Q: What does SevenNet-0 (machine-learned potential) give for HfTiN2 (I41/amd)?
A: The bulk modulus K is 292 GPa.

Q: What does DFT (PBEsol) give for Ru2Ga3 (I4/mmm, No. 139)?
A: The bulk modulus K is 191 GPa.

Task: estimate the DFT (PBEsol) result for Hf3PtCu2 (P4/mmm, No. 123).
Answer: bulk modulus K 158 GPa

Q: What does PET-OMAD-S (machine-learned potential) give for BaRhAl6 (P4/mmm, No. 123)?
A: The bulk modulus K is 70 GPa.

Task: estimate the DFT (PBEsol) result for Pt2Si (Fm-3m, No. 225).
Answer: bulk modulus K 235 GPa

Q: What does DFT (PBEsol) give for In7SnPb (P312, No. 149)?
A: The bulk modulus K is 47 GPa.

Task: estimate the HSE06 hybrid DFT result for ordered Mn3Al0.5Ga0.5N (Fm-3m, No. 225) (remark: doubtful).
Answer: bulk modulus K 13 GPa

Q: What does PET-MAD-S 1.6 (machine-learned potential) give for TiZr3Nb2N6 (P-6m2)?
A: The bulk modulus K is 241 GPa.

Task: estimate the DFT (PBEsol) result for KLiCdO2 (C2/m, No. 12).
Answer: bulk modulus K 53 GPa

Q: What does DFT (PBEsol) give for Sr2B2S5 (P1, No. 1)?
A: The bulk modulus K is 25 GPa.

Task: estimate the DFT-LDA result for NiAgAl4 (P4/mmm, No. 123).
Answer: bulk modulus K 110 GPa

Q: What does PET-OMat-S+D3(BJ) (machine-learned potential) give for Be2Cd2HgSe5 (R3m, No. 160)?
A: The bulk modulus K is 55 GPa.

Q: What does MACE-MPA-0 (machine-learned potential) give for Sn3Ge4C3 (Cm, No. 8)?
A: The bulk modulus K is 71 GPa.

Q: What does SevenNet-l3i5 (machine-learned potential) give for Ta2Mo4CrWN4 (I4mm, No. 107)?
A: The bulk modulus K is 349 GPa.

Task: estimate the N12 result for MgAl2GeN4 (I-42m, No. 121).
Answer: bulk modulus K 189 GPa

Task: estimate the PET-OMat-S (machine-learned potential) result for TiIr2 (Cmmm, No. 65).
Answer: bulk modulus K 255 GPa

Q: What does DFT (PBEsol) give for Cd4BeSe2Te3 (Imm2, No. 44)?
A: The bulk modulus K is 49 GPa.

Q: What does DFT (PBEsol) give for ZrPd2Cu (I4/mmm, No. 139)?
A: The bulk modulus K is 180 GPa.

Task: estimate the SevenNet-l3i5 (machine-learned potential) result for ordered Zr2.5Ti0.5Sn (I4/mmm, No. 139).
Answer: bulk modulus K 107 GPa

Q: What does MACE-MPA-0 (machine-learned potential) give for NaHgBiBr3Cl3 (P1)?
A: The bulk modulus K is 7 GPa.

Q: What does DFT (PBEsol) give for Ca2BaTe3 (P-3m1)?
A: The bulk modulus K is 37 GPa.

Task: estimate the PET-MAD-S 1.6 (machine-learned potential) result for ordered Sn0.5Si2.5N4 (Pm, No. 6).
Answer: bulk modulus K 190 GPa

Q: What does DFT (PBEsol) give for Cu3AuSb8 (C2/m)?
A: The bulk modulus K is 80 GPa.

Task: estimate the PET-OMat-S+D3(BJ) (machine-learned potential) result for Li2HgGeS2Se2 (C2, No. 5).
Answer: bulk modulus K 42 GPa